With DFT-r2SCAN, we obtain for a neutral O self-interstitial in tetragonal AgInGeO4 in I-4 (28-atom cell) (remark: doubtful: the moment doesn't fit the electron count, so bands are partly filled on this k-mesh) a theoretical largest gap near E_F of 0.510 eV and a theoretical occupied-unoccupied gap of 0.000 eV.
Calculations on rhombohedral Y5Sc3As8 in R-3m with DFT (LDA) (remark: doubtful: it includes the strain energy of another functional's geometry) yield an enthalpy of formation of -1.56 eV atom⁻¹.
With DFT-HSE06, we obtain for orthorhombic Co2N(100) in Pnnm (10.6 Å film) a work function Φ of 4.64 eV.
With HSEsol, we obtain for trigonal MnFe in P-3m1 a density of electronic states g(E) within roughly 0.2 eV on either side of the Fermi level of 0.780 states/eV per atom and a mean magnitude of the group velocity on the Fermi surface of 4.435 10⁵ m/s.
Calculations on hexagonal Zr3Mn3Ge2Si in P-62m with DFT-r2SCAN (remark: doubtful) yield a mean atomic volume of 16.8 Å^3/atom.
With DFT-r2SCAN, we obtain for hexagonal Ta2Ni3Zn(10-10) in P6_3/mmc (4.2 Å film) a surface energy of 2.71 J/m^2.
Calculations on a neutral S vacancy in a sheet of MnS2 (36-atom cell) with mBEEF yield a total spin moment per cell of 38 μB and a highest spin magnetic moment among all atomic sites of 3.639 μB.
Calculations on orthorhombic Co3IrAl2Ga2 in Pmmm with PBEsol+DMFT yield a largest paramagnetic-state d-shell local moment at long times of 0.236 μB, a max. d-shell μ_inst of 1.359 μB and a quasiparticle mass enhancement 1/Z of 1.452.
With HSE12s, we obtain for cubic RhSn2(311) in Fm-3m (11.4 Å film) a density of electronic states g(E) within roughly 0.2 eV on either side of the Fermi level of 0.360 states/eV per atom.
Calculations on Ni replacing Rh in tetragonal VRh in P4/mmm (1 in 16) with DFT-r2SCAN yield a density of electronic states g(E) within roughly 0.4 eV on either side of the Fermi level of 1.019 states/eV per atom.
With SevenNet-0 (machine-learned potential), we obtain for rhombohedral BaNiCu2 in R3m a bulk modulus B_0 of 43 GPa.
Calculations on vanadium replacing Ti in Ti2ZnN MAX phase (1 in 16) with DFT-r2SCAN yield a density of electronic states g(E) within roughly 0.4 eV on either side of the Fermi level of 0.503 states/eV per atom.